crystal & space group & system & functional & remark & result \\
\hline
RuSi (ruthenium silicide) & Pm3̄m & Li solute, Δμi ≤ 0 and vacancy E_f ≥ 0 as the only bounds on the rich limits, no limits from other compounds & PBEsol on r2SCAN geometries & the same calculation in r2SCAN missed its lab check; this route is in doubt & equilibrium activation energy Q for diffusion via Ru vacancies in the Ru-rich limit, measured from its lowest-energy site 7.75 eV; Si-rich equilibrium activation enthalpy of diffusion via V_Ru, with its most stable site as the zero of energy 4.99 eV \\
Ru-Al compound RuAl & Pm3̄m & Os solute, Δμi ≤ 0 and vacancy E_f ≥ 0 as the only bounds on the rich limits, no limits from other compounds & RPBE on r2SCAN geometries & the same calculation in r2SCAN missed its lab check & equilibrium activation energy Q for diffusion via Ru vacancies in the Ru-rich limit, measured from its lowest-energy site 4.01 eV; Al-rich equilibrium activation enthalpy of diffusion via V_Ru, with its most stable site as the zero of energy 2.74 eV \\
Ru-Al compound Ru₂Al₃ & I4/mmm & Be solute, Δμi ≤ 0 and vacancy E_f ≥ 0 as the only bounds on the rich limits, no limits from other compounds & r²SCAN & this method missed its lab check & equilibrium activation energy Q for diffusion via Ru vacancies in the Ru-rich limit, measured from its lowest-energy site 7.78 eV; Ru-rich equilibrium activation enthalpy of diffusion via V_Al, with its most stable site as the zero of energy 2.95 eV; Al-rich equilibrium activation enthalpy of diffusion via V_Ru, with its most stable site as the zero of energy 3.59 eV; equilibrium activation energy Q for diffusion via Al vacancies in the Al-rich limit, measured from its lowest-energy site 5.14 eV \\